DFT results

Ge3N4 [P31c], Co substituting for Ge (site 1 of 2), 1 in 12 by r2SCAN meta-GGA → substitution energy E_sub 2.98 eV
orthorhombic ZnAg₂SiS₄ [Pmn2₁] by DFT (PBEsol) → formation energy per atom -0.50 eV atom⁻¹